{"formula": "monoclinic KPuS3Sn", "sg": "P21/m", "xc": "r²SCAN+rVV10", "μ0M [T]": 0.33}